With DFT-LDA, we obtain for ordered In0.5Al0.5Sb in P-4m2 a volume per atom of 31 Å³ per atom.
With DFT (PBE), we obtain for PtPdCo2 in Pmmm a volume per atom of 13 Å³ per atom.
With DFT (PBEsol), we obtain for the (010) face of NbAl in Cmmm (6.4 Å film) an average nearest-neighbor distance of 2.770 Å, a z_max − z_min of the slab's atomic positions of 4.225 Å and a shortest interatomic contact of 2.769 Å.
With DFT (PBE), we obtain for a neutral H interstitial in HfZrN2 in P-1 (32-atom cell) a max. displacement of host atoms of 0.117 Å.
With PET-OMAD-S (machine-learned potential), we obtain for Sc4InAl2N7 in R3m a ΔEf of -1.5 eV/atom.
Calculations on a neutral Nb-on-Ta antisite in TaNbO5 in Pm (28-atom cell, from the pure elements) with r2SCAN meta-GGA yield a defect formation energy of 0.8 eV.
With r2SCAN meta-GGA, we obtain for the (11-20) surface of TiTaCN in R3m (4.6 Å film) an electronic density of states near the Fermi level (within about 0.2 eV) of 0.437 states/eV per atom.
Calculations on HgZnSSe in Pmm2 with WC yield a calculated maximum gap around the Fermi energy of 0.256 eV and a calculated HOMO-LUMO gap of 0.256 eV.
With PBE+D3(BJ), we obtain for a sheet of CdMgCl4 in C2/m (5 layers) an average nearest-neighbor distance of 2.542 Å, a geometric thickness (center to center of the outermost atoms) of 26.33 Å and a mean interlayer spacing ⟨d⟩ of 5.865 Å.
With rigid-ion Morse (force field), we obtain for Sn4SiGe3O16 in Pmm2 a maximum zone-centre vibrational frequency of the computational cell of 961.3 cm⁻¹ and an energy of mixing ΔE_mix (reference states: SnGeO4 and SnSiO4, both in space group I41md) of 2.745 meV/atom.
Calculations on a neutral F vacancy (site 2 of 3) in MgZn3F8 in Immm (36-atom cell, from the pure elements) with r2SCAN meta-GGA (remark: doubtful: a missing or small moment may come from starting with too little spin, or none) yield a defect formation energy of 6.0 eV.
With DFT (PBEsol), we obtain for Ba2Ag2PBi in P-6m2 a ΔEf of -0.7 eV/atom.
With HSE06@PBE, we obtain for Sn3GeSi2N8 in Pm a calculated maximum gap around the Fermi energy of 2.416 eV and a calculated HOMO-LUMO gap of 2.416 eV.
With PBE0@PBE, we obtain for a neutral S interstitial in HfSSe in P3m1 (27-atom cell) a calculated maximum gap around the Fermi energy of 1.995 eV and a calculated HOMO-LUMO gap of 1.995 eV.
Calculations on a 2D sheet of NiIBr in R3m (4 layers) with DFT-LDA yield a maximum site-projected spin moment of 1.246 Bohr magnetons.
With DFT (PBE), we obtain for the (100) face of Li3Mg2 in C2/m (21.6 Å film) a work function Φ of 3.6 eV.